SevenNet-0+D3(BJ) (machine-learned potential) predicts that SnGeSSe3 [P3m1] has an atomic volume of 23.8 Å³/atom.